Q: What does r²SCAN give for Ca3GeO5 (P-43m)?
A: The volume is 14.4 Å³/atom.

Task: estimate the r²SCAN result for YNi2Pb (P63/mmc) (on the lattice of YNi2Ga).
Answer: density of states within about 0.2 eV of the Fermi level 0.525 states/eV per atom

Task: estimate the rev-vdW-DF2 result for Pb2GeI6 (R-3m).
Answer: formation energy -0.90 eV/atom

Task: estimate the HSE06 result for HfTi2Zn3 (P4/mmm).
Answer: elastic constant C44 100.4 GPa and Poisson's ratio (Hill average) 0.293

Q: What does PBEsol give for La2Ni4PdSi3 (P-4m2)?
A: The volume is 16.0 Å³/atom.

Task: estimate the HISS result for Ni5S (C2/m) (remark: doubtful: a missing or small moment may come from starting with too little spin, or none).
Answer: volume 10.5 Å³/atom

Task: estimate the HSE06+D3(BJ) result for HfSn3TeS7 (Pm).
Answer: density of states within about 0.4 eV of the Fermi level 0.082 states/eV per atom

Q: What does MACE-MPA-0 (machine-learned potential) give for PtCo2NiGe4 (Pm)?
A: The formation energy is -0.31 eV/atom.

Task: estimate the LDA result for ZrS2 (P6_3/mmc).
Answer: reflectance at 589 nm 24.04 %, refractive index at 589 nm 2.538, extinction coefficient at 589 nm 0.921, refractive index at 193 nm 2.063 and extinction coefficient at 193 nm 2.034
As measured, ZrS2 (P-3m1) has a refractive index of 3.14 (at 589 nm, middle principal value).

Task: estimate the r²SCAN result for Sc3SbIn2F14 (Imm2) (20 GPa) (remark: doubtful).
Answer: electron effective mass 2.63 m_e

Task: estimate the PBEsol result for LaCoGe (P4/nmm).
Answer: density of states within about 0.2 eV of the Fermi level 0.569 states/eV per atom, spin polarisation near the Fermi level 25.58 %, largest spin moment on one atom 0.475 μB, magnetocrystalline anisotropy (positive for an easy axis) -0.029 meV/atom, magnetocrystalline anisotropy per volume (positive for an easy axis) -0.235 MJ/m³ and orbital moment of the most magnetic element 0.022 μB

Task: estimate the r²SCAN result for Hf2SnGeO8 (Pmmm).
Answer: electron effective mass 0.39 m_e

Task: estimate the PBEsol result for Ti7In4 (R-3m).
Answer: volume 18.6 Å³/atom

Task: estimate the HSE12 result for As2SO2 (C2) ((001) plane strained biaxially by +3%).
Answer: theoretical smallest direct gap 4.370 eV

Task: estimate the PBEsol result for TiTaCr (Imma) (remark: without LO-TO splitting).
Answer: highest zone-center phonon 392 cm-1

Q: What does HSE06 give for U2N2Te (I4/mmm) (+1.8% shear strain between [100] and [001]) (remark: doubtful)?
A: The theoretical band gap is 0.42 eV.

Task: estimate the vdW-DF2 result for Hg2CdSTe2 (I-4m2) (remark: without LO-TO splitting).
Answer: highest zone-center phonon 218 cm-1

Task: estimate the PBEsol result for Pd2PtHg2O8 (C2/m) (remark: doubtful: two programs disagree under PBEsol).
Answer: extinction coefficient at 193 nm 1.188

Q: What does PBEsol give for Ag2CuSbSe4 (Amm2)?
A: The density is 6.416 g/cm³ and the mean distance to the nearest neighbour is 2.476 Å.

Q: What does PBEsol give for Ba2Mg4AlSn3 (P-4m2)?
A: The theoretical band gap is 0.00 eV.

Task: estimate the MGGAC result for GeIBr2 (C2/m) (1 GPa).
Answer: electron effective mass 1.09 m_e

Q: What does PBEsol give for K2ZrTiO6 (Cm)?
A: The theoretical smallest direct gap is 2.476 eV.

Q: What does SevenNet-0+D3(BJ) (machine-learned potential) give for SrGdF5 (P4/mmm) (remark: without LO-TO splitting)?
A: The highest zone-center phonon is 416 cm-1.

Q: What does optB88-vdW give for HfTiCu (Cmmm) (remark: doubtful: it includes the strain energy of another functional's geometry)?
A: The formation energy is -0.12 eV/atom.